Simulation summary

Within r²SCAN, a Zn atom (bonded to 5 O at 1.97 to 2.14 Å) in amorphous mixed oxide of indium, gallium and zinc in the atomic proportions 1:3:6 (defect-free, quenched sample 5) (remark: such values missed their lab check; a learned potential made the glass) is found to have a quadrupole coupling C_Q of ⁶⁷Zn of 6.0 MHz and a field-gradient asymmetry η of 0.78.
A Zn atom (bonded to 4 O; to 3 O without the defect; 2.54 Å from the defect) at interstitial H (charge +1; as a hydroxyl; nearest metals Zn at 2.4 Å, Zn at 2.5 Å, Zn at 2.6 Å, Zn at 2.6 Å and Ga at 2.8 Å) in amorphous Ga-Zn mixed oxide with a molar Ga-to-Zn ratio of 1:5 was studied in r²SCAN (remark: such values missed their lab check; a learned potential made the glass), where its quadrupole coupling C_Q of ⁶⁷Zn equals 27.6 MHz and its field-gradient asymmetry η equals 0.53.
A Zn atom (bonded to 4 O; to 5 O without the defect; 2.40 Å from the defect) at an O vacancy (charge +2; the missing O was bonded to 2 In and 2 Zn; nearest metals Zn at 2.3 Å, Zn at 2.4 Å, In at 2.4 Å, In at 2.7 Å and Zn at 2.9 Å) in amorphous In-Zn mixed oxide with a molar In-to-Zn ratio of 1:5 was studied in LAK on r2SCAN geometries (remark: such values missed their lab check; a learned potential made the glass), where its quadrupole coupling C_Q of ⁶⁷Zn equals 18.6 MHz.
Within LAK on r2SCAN geometries, a Zn atom (bonded to 3 O; to 4 O without the defect; 2.40 Å from the defect) at an O vacancy with one H 2.8 Å away (charge -1; as H on metal; the missing O was bonded to 3 In; the metals nearest to the vacant site are In at 1.4 Å, Zn at 2.0 Å, Zn at 2.4 Å, In at 2.5 Å and Zn at 3.2 Å) in amorphous In-Zn mixed oxide with a molar In-to-Zn ratio of 2:1 (remark: such values missed their lab check; a learned potential made the glass; the structure isn't a minimum in HSE06; it may ionize in a larger cell; metals trap two of the electrons, and in HSE06 such forms are almost never as stable as charge +1) is found to have a quadrupole coupling C_Q of ⁶⁷Zn of 40.8 MHz.
A Zn atom (bonded to 4 O at 1.94 to 2.03 Å) in amorphous Ga-Zn mixed oxide with a molar Ga-to-Zn ratio of 2:1 (defect-free, quenched sample 5) was studied in HSE06 on r2SCAN geometries (remark: such values missed their lab check; a learned potential made the glass), where its quadrupole coupling C_Q of ⁶⁷Zn equals 11.2 MHz.
Within HSE06 on r2SCAN geometries, a Zn atom (bonded to 4 O at 1.86 to 2.03 Å) in amorphous In-Zn oxide (In:Zn = 1:2) (defect-free, quenched sample 6) (remark: such values missed their lab check; a learned potential made the glass) is found to have a quadrupole coupling C_Q of ⁶⁷Zn of 29.8 MHz.
A Zn atom (with a share of the trapped electrons; neighbours O at 1.94 and 1.98 Å; nearest metal Zn at 2.58 Å; 2.56 Å from the defect) at an O vacancy holding one H (charge -1; as H on metal; the missing O was bonded to 1 Ga and 3 Zn; nearest metals Ga at 1.8 Å, Zn at 2.6 Å, Zn at 2.6 Å, Zn at 2.7 Å and Ga at 2.8 Å) in amorphous Ga-Zn mixed oxide with a molar Ga-to-Zn ratio of 1:1 was studied in HSE06 on r2SCAN geometries (remark: such values missed their lab check; a learned potential made the glass; metals trap two of the electrons; includes a lasting rearrangement of the glass), where its quadrupole coupling C_Q of ⁶⁷Zn equals 42.2 MHz and its field-gradient asymmetry η equals 0.56.
A Zn atom (with a share of the trapped electrons; neighbours O at 2.01, 2.02 and 2.05 Å; nearest metal In at 2.70 Å; 1.18 Å from the defect) at an O vacancy (charge 0; the missing O was bonded to 2 In and 1 Zn; nearest metals Zn at 1.2 Å, In at 1.9 Å, In at 2.1 Å, Zn at 3.2 Å and Zn at 3.4 Å) in amorphous In-Zn oxide (In:Zn = 1:3) was studied in r²SCAN (remark: such values missed their lab check; a learned potential made the glass), where its quadrupole coupling C_Q of ⁶⁷Zn equals -15.5 MHz and its field-gradient asymmetry η equals 0.34.
Within LAK on r2SCAN geometries, a Zn atom (bonded to 5 O; 2.87 Å from the defect) at an O vacancy (charge +2; the missing O was bonded to 3 In; nearest metals In at 2.2 Å, In at 2.4 Å, In at 2.7 Å, Zn at 2.9 Å and In at 3.4 Å) in amorphous In-Zn oxide (In:Zn = 5:1) (remark: such values missed their lab check; a learned potential made the glass) is found to have a quadrupole coupling C_Q of ⁶⁷Zn of 12.8 MHz.
Within LAK on r2SCAN geometries, a Zn atom (bonded to 4 O; 3.30 Å from the defect) at an O vacancy with one H 4.3 Å away (charge -1; as H on metal; the missing O was bonded to 2 In and 2 Zn; the metals nearest to the vacant site are In at 1.7 Å, Zn at 1.9 Å, Zn at 2.0 Å, Zn at 2.6 Å and Zn at 3.3 Å) in amorphous mixed oxide of indium, gallium and zinc in the atomic proportions 1:1:2 (remark: such values missed their lab check; a learned potential made the glass; it may ionize in a larger cell; metals trap two of the electrons, and in HSE06 such forms are almost never as stable as charge +1; includes a lasting rearrangement of the glass) is found to have a quadrupole coupling C_Q of ⁶⁷Zn of -9.2 MHz.
A Zn atom (bonded to 3 O; to 4 O without the defect; 2.61 Å from the defect) at an O vacancy (charge 0; the missing O was bonded to 3 In and 1 Zn; nearest metals In at 2.1 Å, In at 2.1 Å, Zn at 2.6 Å, In at 2.9 Å and Zn at 3.7 Å) in amorphous mixed oxide of indium, gallium and zinc in the atomic proportions 10:1:1 was studied in r²SCAN (remark: such values missed their lab check; a learned potential made the glass), where its quadrupole coupling C_Q of ⁶⁷Zn equals 48.9 MHz and its field-gradient asymmetry η equals 0.22.
Within LAK on r2SCAN geometries, a Zn atom (bonded to 4 O; 3.32 Å from the defect) at an O vacancy (charge +2; the missing O was bonded to 4 Zn; nearest metals Zn at 1.9 Å, Zn at 2.1 Å, Zn at 2.4 Å, Zn at 3.0 Å and Zn at 3.3 Å) in amorphous Ga-Zn mixed oxide with a molar Ga-to-Zn ratio of 1:2 (remark: such values missed their lab check; a learned potential made the glass) is found to have a quadrupole coupling C_Q of ⁶⁷Zn of -19.0 MHz.